Calculated properties

Compound; Case; Method; Remark; Infrared intensity (per cell, field normal to the surface) [km/mol]
hydroxylated α-cristobalite SiO2(101) (single silanols, 4.9 OH/nm²); "band of the bend of OH bonded to Si (mixed with the Si-O stretch of OH bonded to Si; motion of the slab's own bonds; the 2nd highest in wavenumber of 3 such; one mode per cell) at the reacting site before the step B-O-H* + HfCl4 → B-O-HfCl3* + HCl (earlier: BCl3 binds at O-H and loses Cl as HCl, then H2O replaces the grafted group's Cl with OH, releasing HCl (twice)), 1.6 nm² supercell"; r2SCAN+rVV10; not checked against measurements; 180